## trigonal ordered Mg$_{2}$Si$_{0.5}$Ge$_{0.5}$O$_{4}$ (P3m1, No. 156)
GGA-PBEsol results
total (electronic + ionic) dielectric constant: 8.1

## monoclinic Rb$_{2}$PdHg$_{2}$Cl$_{8}$ (C2/m, No. 12)
r2SCAN meta-GGA results
total (electronic + ionic) dielectric constant: 7.6

## orthorhombic RbKAlF$_{5}$ (Pmmm, No. 47), [010], [100] shear strain component = +4.5%
GGA-PBEsol results
total (electronic + ionic) dielectric constant: 6.0

## orthorhombic ordered CsCuS$_{0.5}$Se$_{0.5}$ (Amm2, No. 38)
r2SCAN meta-GGA results
total (electronic + ionic) dielectric constant: 7.1

## orthorhombic CsAlSeS (Ama2, No. 40)
GGA-PBEsol results
total (electronic + ionic) dielectric constant: 7.5

## zinc-blende AlP (F-43m), +2.4% uniaxial strain along [111]
GGA-PBEsol results
total (electronic + ionic) dielectric constant: 10.6
measured: unstrained AlP (zincblende, F-43m): static permittivity = 9.8 (298 K)

## cubic Sr$_{2}$H$_{3}$F (Pn$\bar{3}$m, No. 224)
GGA-PBEsol results
total (electronic + ionic) dielectric constant: 8.9

## tetragonal cadmium silicon phosphide (I$\bar{4}$2d, No. 122)
r2SCAN meta-GGA results
total (electronic + ionic) dielectric constant: 12.1

## tetragonal Ba$_{4}$Hf$_{3}$O$_{10}$ (I4/mmm, No. 139)
r²SCAN+D3(BJ) results
total (electronic + ionic) dielectric constant: 30.4

## tetragonal Cs$_{2}$CaCl$_{2}$I$_{2}$ (I4/mmm, No. 139), +1.5% [100] uniaxial strain
GGA-PBEsol results
total (electronic + ionic) dielectric constant: 6.9

## BaSrSe2O8 (R-3)
GGA-PBEsol results
total (electronic + ionic) dielectric constant: 10.9

## monoclinic ordered NaInSe$_{1.5}$Te$_{0.5}$ (C2, No. 5)
r2SCAN meta-GGA results
total (electronic + ionic) dielectric constant: 8.2

## HfZr2TiO8 (P-42m), -0.5% biaxial strain in the (100) plane
GGA-PBEsol results
total (electronic + ionic) dielectric constant: 31.1

## tetragonal BaIn$_{2}$O$_{4}$ (I4$_{1}$/amd, No. 141), cell parameters taken from BaAu$_{2}$O$_{4}$
r²SCAN+D3(BJ)-ATM results
total (electronic + ionic) dielectric constant: 10.3

## tetragonal ordered Al$_{2}$CS$_{0.5}$Se$_{0.5}$ (I$\bar{4}$, No. 82), [100], [001] shear strain component = +5.4%
r2SCAN meta-GGA results
total (electronic + ionic) dielectric constant: 10.4

## LiInRuH6 (P312)
r2SCAN meta-GGA results
total (electronic + ionic) dielectric constant: 20.0